Q: What does SevenNet-l3i5+D3(BJ) (machine-learned potential) give for a neutral silicon antisite on the titanium site (Si$_{\mathrm{Ti}}$) in TiSi$_{2}$O$_{6}$ [C2, #5] (36-atom host supercell, chemical potentials taken from the elemental phases)?
A: The formation energy is 0.44 eV.

Task: estimate the DFT (PBE) result for F substituting for N (site 4 of 4) in TaNb5N6 [Pmm2] (1 in 12) (remark: doubtful: it includes the strain energy of another functional's geometry).
Answer: substitution energy 2.28 eV

Task: estimate the DFT (PBE) result for NiZnSn$_{2}$ [P$\bar{3}$m1, #164].
Answer: mean density of states in a window of roughly ±0.2 eV centred on E$_{F}$ 0.416 states/eV per atom and ⟨v$_{F}$⟩ 8.425 10⁵ m/s

Task: estimate the DFT-LDA result for C substituting for N (4-fold site) in MgSiN2 [P3m1] (1 in 18).
Answer: M$_{tot}$ per cell 1 Bohr magnetons and maximum local spin moment 0.661 Bohr magnetons

Q: What does PBE+D3(BJ) give for a neutral sulfur vacancy (V$_{\mathrm{S}}$) in TaMoS$_{2}$Te$_{2}$ [P$\bar{6}$m2, #187] (24 atoms per supercell) (remark: doubtful)?
A: The mean density of states in a window of roughly ±0.4 eV centred on E$_{F}$ is 0.348 states/eV per atom.

Q: What does DFT (PBE) give for ordered PbS$_{0.5}$Se$_{0.5}$ [R$\bar{3}$m, #166]?
A: The lattice parameter a is 4.327 angstrom and the lattice parameter c is 21.24 angstrom.

Q: What does LAK give for a (100) slab of barite-type BaSeO$_{4}$ (film thickness 4.6 Å)?
A: The EA is 2.70 eV.

Task: estimate the DFT (PBEsol) result for substitutional nitrogen on the oxygen site (N$_{\mathrm{O}}$) in a sheet of CdH$_{2}$O$_{2}$ (on 1 of 14 sublattice sites).
Answer: substitution energy 4.49 eV

Q: What does DFT (PBEsol) give for substitutional oxygen on the nitrogen site (O$_{\mathrm{N}}$) in a sheet of BN (on 1 of 16 sublattice sites)?
A: The substitution energy is 1.66 eV.

Task: estimate the PBE+D4 result for the (010) surface of BiSbO4 [Cmmm] (3.7 Å film).
Answer: ionization potential (IP) 6.36 eV

Q: What does DFT (PBE) give for Hf$_{5}$Zr$_{2}$N$_{7}$ [C2/m, #12]?
A: The lattice parameter a is 14.04 angstrom, the b-axis lattice constant is 3.212 angstrom, the lattice parameter c is 7.902 angstrom and the conventional unit-cell parameter β is 112.0 °.

Task: estimate the PBE+D3(BJ) result for SnZrS$_{4}$ [P3m1, #156].
Answer: lattice parameter a 3.652 angstrom and lattice parameter c 23.23 angstrom

Q: What does r2SCAN meta-GGA give for a neutral Zn-on-Cu antisite (site 3 of 3) in CuZnO2 [P3m1] (48-atom cell)?
A: The mean density of states in a window of roughly ±0.4 eV centred on E$_{F}$ is 0.661 states/eV per atom.

Task: estimate the DFT (PBEsol) result for a neutral titanium vacancy (V$_{\mathrm{Ti}}$) in TiNbRu$_{4}$Al$_{2}$ [R$\bar{3}$m, #166] (32-atom host supercell, chemical potentials taken from the elemental phases).
Answer: formation energy 5.22 eV

Task: estimate the DFT (PBE) result for a neutral germanium vacancy (V$_{\mathrm{Ge}}$) (site 5 of 6) in Ge$_{6}$Si [C2/m, #12] (Si-rich limit, 42-atom supercell) (remark: doubtful).
Answer: formation energy 2.30 eV

Task: estimate the MACE-MPA-0 (machine-learned potential) result for a neutral Sn vacancy in delta-AuSn [P63/mmc] (32-atom cell, Au-rich).
Answer: formation energy 0.67 eV

Task: estimate the r2SCAN meta-GGA result for a (11$\bar{2}$0) slab of ordered Mg$_{0.5}$Zn$_{0.5}$Se [R3m, #160] (film thickness 8.3 Å).
Answer: EA 3.39 eV

Q: What does DFT-LDA give for substitutional palladium on the nickel site (Pd$_{\mathrm{Ni}}$) in FePt$_{2}$Ni [P4/mmm, #123] (on 1 of 8 sublattice sites) (remark: not the ground state)?
A: The substitution energy is 0.24 eV.

Q: What does revPBE give for a (010) slab of AuAg [Pmmn, #59] (film thickness 12.1 Å)?
A: The WF is 4.43 eV.

Q: What does MACE-MPA-0 (machine-learned potential) give for Rb$_{3}$Ge$_{3}$BrCl$_{2}$I$_{6}$ [Cm, #8]?
A: The highest Gamma-point phonon wavenumber of the calculated cell is 289.7 1/cm.

Task: estimate the r2SCAN meta-GGA result for a (010) slab of TiAl$_{2}$ [Cmmm, #65] (film thickness 6.0 Å).
Answer: WF 4.31 eV

Task: estimate the DFT (PBE) result for a (001) slab of naquite (FeSi) (film thickness 11.2 Å) (remark: doubtful).
Answer: mean NN distance 2.292 angstrom, height difference between the highest and lowest nuclei in the film 9.627 angstrom and minimum interatomic distance 2.271 angstrom

Q: What does mBJ give for HfSn$_{2}$GeO$_{8}$ [P2/m, #10]?
A: The conduction-band effective mass is 0.35 m_e.

Task: estimate the r²SCAN+rVV10 result for substitutional bromine on the sulfur site (Br$_{\mathrm{S}}$) (site 3 of 3) in Hf$_{3}$Zr$_{2}$S$_{3}$Se$_{7}$ [P3m1, #156] (on 1 of 9 sublattice sites) (remark: doubtful).
Answer: M$_{tot}$ per cell 0.453 Bohr magnetons and maximum local spin moment 0.061 Bohr magnetons